compound & space group & case & functional & result \\
\hline
tetragonal Al$_4$CoPt$_2$ & #123 & - & r2SCAN meta-GGA & net magnetic moment μ 0.21 Bohr magnetons per atom \\
Mn3FeAl4 & P4/mmm & - & MGGAC & calculated E$_{gap}$ 0.00 eV \\
Ruddlesden-Popper Ba2ZrO4 & I4/mmm & +1.5% shear strain between [001] and [100] & r2SCAN meta-GGA & strain energy per atom 0.547 meV/atom; shear component of the stress tensor 0.681 GPa \\
monoclinic ordered In$_{0.4}$Al$_{0.6}$N & #12 & +2% (001) biaxial strain & r2SCAN meta-GGA & longest center-to-vertex distance in the Al coordination polyhedron 2.240 Å; perpendicular strain ε$_⊥$ along the (001) normal -1.570 % \\